DFT results

We ran r2SCAN on SrPdTl2 (space group Cmcm) and found that its volume-normalised absorption cross-section of a small spherical particle in water over 400–700 nm is 20 μm²/μm³ and its volume-normalised absorption cross-section of a small spherical particle in water over 700–1350 nm is 5.8 μm²/μm³. We ran r2SCAN on PdPt3Au (space group C2/m) and found that its D(E_F) is 1.05 per eV per atom. When Au3Sn2Sb2 (space group C2/m, No. 12) is calculated with r²SCAN+rVV10, the ε_2 at 0.5 eV excluding the intraband (Drude) term is 74, the ε_2 at 0.75 eV excluding the intraband (Drude) term is 70, the ε_2 at 1 eV excluding the intraband (Drude) term is 56, the ε_2 at 1.25 eV excluding the intraband (Drude) term is 43, the ε_2 at 1.5 eV excluding the intraband (Drude) term is 34 and the ε_2 at 2 eV excluding the intraband (Drude) term is 26. When K3SrPu2O9 (space group Cm) is calculated with r²SCAN+U, the shortest Pu–O bond length is 1.91 Å, the shortest Sr–O bond length is 2.39 Å and the shortest K–O bond length is 2.79 Å.